tetragonal Zn3Pd4Ti (I4/mmm) by r²SCAN → formation energy -0.61 eV per atom